Computed values

rev-vdW-DF2 run on BBiS4Sr in C2/m, #12 (remark: doubtful) finished: effective mass of electrons = 0.45 m0